DFT results

[DFT-r2SCAN] Zr2Se in P-3m1, no. 164: mass density = 6.579 g cm⁻³, average nearest-neighbor distance = 2.757 angstrom, unit cell dimension a = 3.552 angstrom, lattice parameter c = 6.037 angstrom, mean bond length between the Se site and its 6 nearest neighbours = 2.757 angstrom
[DFT-PBEsol] La2NiZn in Amm2, +3% biaxial strain in the (001) plane, other dimensions held: calculated band gap = 0.00 eV
[DFT-PBEsol] Hf2CB in I41/amd, no. 141: formation energy per atom = -0.72 eV atom⁻¹
[MN12-L] Al3BN3P in P3m1, no. 156: calculated minimum direct band gap = 1.955 eV
[SevenNet-0 (machine-learned potential)] BaZnGa2Mg in I-4m2, no. 119: volume per atom = 24.4 Å³ per atom
[PET-MAD-S 1.6 (machine-learned potential)] Pt10InSn in C2/m, no. 12: volume per atom = 16.0 Å³ per atom
[DFT-PBEsol] CaCu4P2 in R-3m, no. 166, +0.5% biaxial strain parallel to (0001): volume per atom = 14.4 Å³ per atom
[r2SCAN50+SOC] HgZn3SSe3 in Cm: calculated band gap = 4.03 eV
[TASK] Mg2CdZnO4 in I-42m: calculated minimum direct band gap = 2.851 eV
[DFT-HSE06] LaYO3 in R-3, no. 148: volume per atom = 16.0 Å³ per atom
[DFT-r2SCAN] Mg3IrGa3Ge2 in P-62m: unit cell dimension a = 6.768 angstrom, lattice parameter c = 3.973 angstrom, mass density = 6.528 g cm⁻³, average nearest-neighbor distance = 2.626 angstrom
[optB88-vdW] Ta2AuAl in Cmm2, no. 35, using the Ta2AuZn cell parameters: electronic DOS in a window of about ±0.2 eV centered on the Fermi energy = 0.539 states/eV per atom, average electron speed at the Fermi level = 3.983 10⁵ m/s
[PBEsol+SOC] MgIr3 in Imm2, at 6 GPa: electronic DOS in a window of about ±0.2 eV centered on the Fermi energy = 0.511 states/eV per atom, average electron speed at the Fermi level = 4.880 10⁵ m/s
[r2SCAN+D3(BJ)] Nb3ZrS5Te3 in P3m1, no. 156: lowest zone-center optical phonon frequency (negative if imaginary) = 18.84 1/cm
[PET-OMat-S (machine-learned potential)] MgBi2O6 in P42/mnm: lowest zone-center optical phonon frequency (negative if imaginary) = -90.17 1/cm
[DFT-PBEsol] SrYAgTe3 in Cmcm, no. 63: lowest zone-center optical phonon frequency (negative if imaginary) = 31.77 1/cm
[DFT-PBEsol] Ti6Mn3TlIn2 in Cmmm, no. 65: volume per atom = 15.7 Å³ per atom
[rev-vdW-DF2] AuPS2 in Pm, no. 6: lowest zone-center optical phonon frequency (negative if imaginary) = 92.76 1/cm
[GFN1-xTB (tight binding)] ordered InP0.4As0.4Sb0.2 in I-4m2, no. 119: lowest zone-center optical phonon frequency (negative if imaginary) = -26.92 1/cm
[r2SCAN50+SOC] PbZn3SSe3 in Cm, no. 8: calculated band gap = 3.71 eV
[DFT-r2SCAN] BAl4As5 in I-4, no. 82: average electron effective mass = 0.33 m_e
[DFT-HSE06] Ca2Pd3Sb in R-3m: calculated band gap = 0.00 eV
[evGW0@r2SCAN] CsHS in P21/m, no. 11: calculated band gap = 5.91 eV
[DFT-HSE06] Mg3HgTe4 in P-43m, at 4 GPa (remark: without LO-TO splitting): highest optical phonon frequency at Γ = 297 1/cm